Simulation summary

PET-OMAD-S (machine-learned potential) run on Hg₄CdSe₅ (space group I4̄, no. 82) finished: bulk modulus = 50 GPa
DFT (PBEsol) run on AuIn5S4Se4 (space group P-42m) finished: bulk modulus = 31 GPa